Calculated properties

EuOs2P2 [I4/mmm, No. 139] / DFT (r2SCAN) / mass density: 11.18 g/cm^3 / cohesive energy of the solid: 5.83 eV per atom / total density of states (TDOS) at E_F: 0.47 per eV per atom
10^18.34 cm⁻³ Al-doped 4H-SiC from growth at 1500 °C and anion share 1 / r2SCAN (remark: in holes, at the solubility limit) / log₁₀(doping limit/cm⁻³): 19.29
chalcopyrite InLiTe2 / r2SCAN+rVV10 / mass density: 4.79 g/cm^3 / formation energy ΔE_cp relative to the most competing phases: -46 meV atom⁻¹ / cohesive energy of the solid: 3.07 eV per atom; vs lab value: density = 4.87 g/cm³ (tetragonal)
GeSiTh [I-4m2, No. 119], spin-unpolarized / r2SCAN+rVV10 / V/N: 21.4 Å3/atom
ZrGeTe [I4/mmm], (001) surface / DFT (r2SCAN) / surface energy: 0.01 J m⁻²
Ge2PtSnTh2 [Imm2, No. 44] / r2SCAN+rVV10 / calculated band gap E_g: 0.00 eV
Ba2N3V [Cmce, No. 64] / DFT (r2SCAN) / elongation of the Wulff shape: 1.26 / flatness of the equilibrium crystal shape: 1.52 / area fraction of the dominant facet family in the Wulff shape: 46 % / average surface energy of the equilibrium crystal shape: 0.72 J m⁻² / formation energy E_f of 5 nm NPs: -1.177 eV per atom / sphericity (Wulff construction): 0.82
Na4PbO4 [P-1] / DFT (r2SCAN) / self-trapped hole (STH) level above E_v: 1.76 eV / hole self-trapping energy: 0.72 eV